Calculated properties

Calculations on tetragonal V₄Cr₅ (I4/mmm) with HSE06 yield a calculated band gap of 0.00 eV.

With PBEsol, we obtain for Ta4Re2MoIr (Pmmm) a calculated band gap of 0.00 eV.